crystal  system  method  remark  log10 of the high-pressure-limit rate constant (cm³ molecule⁻¹ s⁻¹) at 100 °C  log10 of the high-pressure-limit rate constant (cm³ molecule⁻¹ s⁻¹) at 200 °C  log10 of the high-pressure-limit rate constant (cm³ molecule⁻¹ s⁻¹) at 300 °C  log10 of the high-pressure-limit rate constant (cm³ molecule⁻¹ s⁻¹) at 400 °C
gas-phase protolytic ligand exchange between Ta(CH₃)₃Cl₂ and CH₃C(O)OH forming Ta(CH₃C(O)O)(CH₃)₃Cl and HCl  -  transition-state theory with Eckart tunneling on PW6B95-D3(BJ)//ωB97X-D3(BJ)  the same calculation in ωB97M-V missed its lab check on rates  -15.8  -15.7  -15.6  -15.5
WCl₅ + GeH₄ → WHCl₄ + GeH₃Cl (gas-phase ligand exchange)  -  transition-state theory with Eckart tunneling on CCSD(T)//ωB97X-D3(BJ)  not checked against measurements; strong spin-orbit coupling is left out; its basis overbinds saddles with such heavy atoms, so the barrier is probably too low  -23.4  -21.2  -19.8  -18.7
abstraction reaction WF₆ + GeH₃ → WF₅ + GeH₃F in the gas phase  -  transition-state theory with Eckart tunneling on r²SCAN-D4//ωB97X-D3(BJ)  not checked against measurements; strong spin-orbit coupling is left out  -11.3  -11.4  -11.4  -11.4
protonolysis reaction MoF₆(g) + CH₃SH(g) → Mo(CH₃S)F₅(g) + HF(g)  -  transition-state theory with Eckart tunneling on PW6B95-D3(BJ)//ωB97X-D3(BJ)  the same calculation in ωB97M-V missed its lab check on rates  -22.3  -20.6  -19.4  -18.6
gas-phase protolysis YCp3 + HI → YCp2I + CpH  -  transition-state theory with Eckart tunneling on r²SCAN-D4//ωB97X-D3(BJ)  the same calculation in ωB97M-V missed its lab check on rates  -11.4  -11.8  -12.0  -12.1
WBr₅ + SiH₂I₂ → WBr₄I + SiH₂BrI (gas-phase ligand exchange)  -  transition-state theory with Eckart tunneling on PBE0-D3(BJ)//ωB97X-D3(BJ)  not checked against measurements; strong spin-orbit coupling is left out  -22.7  -21.4  -20.5  -19.9
the gas-phase ligand exchange MoO2F2 + SiH(CH3)3 → MoH(O)2F + SiF(CH3)3  -  transition-state theory with Eckart tunneling on PBE0-D3(BJ)//ωB97X-D3(BJ)  not checked against measurements  -20.8  -19.6  -18.7  -18.1
Al(N(CH₃)₂)3(g) + NH₂(g) → Al(CH₃NCH₂)(N(CH₃)₂)2(g) + NH₃(g)  -  transition-state theory with Eckart tunneling on PW6B95-D3(BJ)//ωB97X-D3(BJ)  in ωB97M-V at 300 °C it's limited by collisions, so only an upper bound; overstated, as the saddle lies below the reactants  -9.2  -9.2  -9.1  -9.1
protonolysis reaction Ta(CH₃)₃ClI(g) + HI(g) → Ta(CH₃)₃I₂(g) + HCl(g)  -  transition-state theory with Eckart tunneling on r²SCAN-D4//ωB97X-D3(BJ)  the same calculation in ωB97M-V missed its lab check on rates  -21.9  -20.2  -19.1  -18.2
gas-phase reaction MoH2Cp2 + Si(OCH3)(OSiH3)3 → MoH(OSi(OSiH3)3)Cp2 + CH4  second reactant: a molecular model of a methoxy group; surface modeled: silica  transition-state theory with Eckart tunneling on PW6B95-D3(BJ)//ωB97X-D3(BJ)  not checked against measurements  -53.2  -45.6  -40.6  -37.0
protonolysis reaction Si(OCH₃)(OH)₃(g) + H₂O(g) → Si(OH)₄(g) + CH₃OH(g)  -  transition-state theory with Eckart tunneling on r²SCAN-D4//ωB97X-D3(BJ)  the same calculation in ωB97M-V missed its lab check on rates  -24.3  -22.3  -21.0  -20.0
the gas-phase protolysis Ti(CH3)2Cp2 + N2H4 → Ti(NH2NH)(CH3)2Cp + CpH  -  transition-state theory with Eckart tunneling on ωB97M-V//ωB97X-D3(BJ)  this method missed its lab check on rates  -27.1  -24.4  -22.6  -21.2
protonolysis reaction W(NH₂)₂Cl₄(g) + NH₃(g) → W(NH₂)₃Cl₃(g) + HCl(g)  -  transition-state theory with Eckart tunneling on ωB97M-V//ωB97X-D3(BJ)  this method missed its lab check on rates  -17.2  -16.5  -16.0  -15.6
gas-phase protolysis Pt(MeCp)(CH3)3 + HBr → Pt(MeCp)(CH3)2Br + CH4  -  transition-state theory with Eckart tunneling on PBE0-D3(BJ)//ωB97X-D3(BJ)  the same calculation in ωB97M-V missed its lab check on rates  -25.5  -23.0  -21.4  -20.2
Sc(N(CH₃)₂)3(g) + OH(g) → Sc(CH₃NCH₂)(N(CH₃)₂)2(g) + H₂O(g)  -  transition-state theory with Eckart tunneling on ωB97M-V//ωB97X-D3(BJ)  not checked against measurements; in ωB97M-V at 300 °C it's limited by collisions, so only an upper bound; overstated, as the saddle lies below the reactants; the pair may be trapped as a complex  -9.3  -9.2  -9.2  -9.1
protonolysis reaction TiF₄(g) + CH₃SH(g) → Ti(CH₃S)F₃(g) + HF(g)  -  transition-state theory with Eckart tunneling on PW6B95-D3(BJ)//ωB97X-D3(BJ)  the same calculation in ωB97M-V missed its lab check on rates  -24.2  -22.0  -20.5  -19.4
gas-phase protolysis Ti(N(CH3)2)2Cl2 + HI → Ti(N(CH3)2)Cl2I + HN(CH3)2  -  transition-state theory with Eckart tunneling on PW6B95-D3(BJ)//ωB97X-D3(BJ)  the same calculation in ωB97M-V missed its lab check on rates; overstated, as the saddle lies below the reactants  -12.4  -12.6  -12.7  -12.8
Hf(N(CH₃)₂)4(g) + CH₃(g) → Hf(CH₃NCH₂)(N(CH₃)₂)3(g) + CH₄(g)  -  transition-state theory with Eckart tunneling on ωB97M-V//ωB97X-D3(BJ)  not checked against measurements  -17.1  -16.2  -15.6  -15.2
gas-phase silylation Ta((CH₃)₃CN)(N(CH₃)₂)3 + SiHCl₃ → Ta((CH₃)₃CN)(N(CH₃)₂)2(SiCl₃) + HN(CH₃)₂  -  transition-state theory with Eckart tunneling on r²SCAN-D4//ωB97X-D3(BJ)  not checked against measurements; one step's saddle wasn't found in DFT  -21.0  -19.7  -18.9  -18.3
GeCl₄ + BBr₃ → GeBrCl₃ + BBr₂Cl (gas-phase ligand exchange)  -  transition-state theory with Eckart tunneling on r²SCAN-D4//ωB97X-D3(BJ)  not checked against measurements  -29.4  -26.3  -24.3  -22.9
protonolysis reaction In(CH₃)₃(g) + H₂O₂(g) → In(CH₃)₂(OOH)(g) + CH₄(g)  -  transition-state theory with Eckart tunneling on ωB97M-V//ωB97X-D3(BJ)  this method missed its lab check on rates  -18.2  -17.3  -16.7  -16.3
gas-phase ligand exchange WH2Cp2 + AlI3 → WHCp2I + AlHI2  -  transition-state theory with Eckart tunneling on PW6B95-D3(BJ)//ωB97X-D3(BJ)  not checked against measurements; the pair may be trapped as a complex  -18.7  -18.2  -17.9  -17.6
oxidative addition reaction Pt(CH₂CHCH₂)₂ + CH₃CH₂I → Pt(CH₂CHCH₂)₂(C₂H₅)I in the gas phase  -  transition-state theory with Eckart tunneling on PBE0-D3(BJ)//ωB97X-D3(BJ)  the same calculation in ωB97M-V missed its lab check on rates; may be far slower at low pressure; backside and radical paths weren't searched  -31.7  -28.0  -25.6  -24.0
the gas-phase protolysis Mo(NH2)Cl4 + NH3 → Mo(NH2)2Cl3 + HCl  -  transition-state theory with Eckart tunneling on ωB97M-V//ωB97X-D3(BJ)  this method missed its lab check on rates  -17.8  -16.9  -16.3  -15.9
protonolysis reaction WO(OH)₃Cl(g) + H₂O(g) → WO(OH)₄(g) + HCl(g)  -  transition-state theory with Eckart tunneling on r²SCAN-D4//ωB97X-D3(BJ)  the same calculation in ωB97M-V missed its lab check on rates  -13.2  -13.2  -13.3  -13.3
oxidative addition reaction RuCl₂(CO)₂ + CH₃CH₂I → Ru(C₂H₅)Cl₂I(CO)₂ in the gas phase  -  transition-state theory with Eckart tunneling on PBE0-D3(BJ)//ωB97X-D3(BJ)  the same calculation in ωB97M-V missed its lab check on rates; may be far slower at low pressure; backside and radical paths weren't searched  -21.2  -20.0  -19.2  -18.6
protonolysis reaction Al(CH₃)₂(OH)(g) + H₂O(g) → Al(CH₃)(OH)₂(g) + CH₄(g)  -  transition-state theory with Eckart tunneling on PW6B95-D3(BJ)//ωB97X-D3(BJ)  the same calculation in ωB97M-V missed its lab check on rates; overstated, as the saddle lies below the reactants  -13.2  -13.2  -13.2  -13.2
the gas-phase silylation Sc(Me-amd)Cp2 + SiH4 → Sc(SiH3)Cp2 + HMe-amd  HMe-amd: N,N'-dimethylacetamidine, Me-amd: N,N'-dimethylacetamidinate  transition-state theory with Eckart tunneling on r²SCAN-D4//ωB97X-D3(BJ)  not checked against measurements  -32.6  -27.1  -24.2  -22.5
gas-phase Al(N(CH₃)₂)3 + H -> Al(CH₃NCH₂)(N(CH₃)₂)2 + H₂  -  transition-state theory with Eckart tunneling on r²SCAN-D4//ωB97X-D3(BJ)  -  -8.7  -8.8  -8.9  -8.9
gas-phase abstraction Ti(N(CH3)2)2Cl2 + SiH3 → Ti(N(CH3)2)2Cl + SiH3Cl  -  transition-state theory with Eckart tunneling on PW6B95-D3(BJ)//ωB97X-D3(BJ)  not checked against measurements; overstated, as the saddle lies below the reactants  -14.0  -14.1  -14.2  -14.2
gas-phase protolysis Pt(CH3)3Cp + PH3 → Pt(CH3)2(PH2)Cp + CH4  -  transition-state theory with Eckart tunneling on PW6B95-D3(BJ)//ωB97X-D3(BJ)  the same calculation in ωB97M-V missed its lab check on rates  -38.0  -32.9  -29.5  -27.1
abstraction reaction SiH(CH₃)₃ + NH₂ → SiH(CH₂)(CH₃)₂ + NH₃ in the gas phase  -  transition-state theory with Eckart tunneling on r²SCAN-D4//ωB97X-D3(BJ)  -  -14.1  -13.9  -13.7  -13.6